We ran DFT-LDA on MgGa2SeSTe2 (space group P1) (remark: doubtful: it includes the strain energy of another functional's geometry) and found that its ΔH<sub>mix</sub> relative to MgGa<sub>2</sub>Se<sub>2</sub>Te<sub>2</sub> (P1) and MgGa<sub>2</sub>S<sub>2</sub>Te<sub>2</sub> (P1) is 0.814 meV atom⁻¹.